DFT results

Calculations on the Be–Ti complex (Be(Si)–Ti(Si)) in 4H-silicon carbide (4H polytype, charge 0, spin 1, on the hexagonal site of Si and the quasi-cubic site of Si, about Cs symmetry, nucleus: C with 4 Si at 1.89 to 1.90 Å, 3.01 Å from the atom with the most spin, mean of 2 alike) with DD-PBE0 on HSE06 geometries yield an isotropic ¹³C hyperfine coupling a of 3.87 MHz, an axial ¹³C hyperfine coupling b (A∥ = a + 2b) of 3.92 MHz and a net spin on the atom (in its Voronoi cell) of 0.070 electrons.
Calculations on the Be–N complex (Be(C)–N(C)) in diamond (carbon) (charge +1, spin 1, about C3v symmetry, nucleus: C with 4 C at 1.51 to 1.55 Å, 1.51 Å from the atom with the most spin, mean of 6 alike) with HSE06 hybrid DFT yield an isotropic ¹³C hyperfine coupling a of -1.42 MHz, an axial ¹³C hyperfine coupling b (A∥ = a + 2b) of 2.09 MHz, a net spin on the atom (in its Voronoi cell) of 0.026 electrons and a net p spin on the atom (in its PAW sphere) of 0.017 electrons.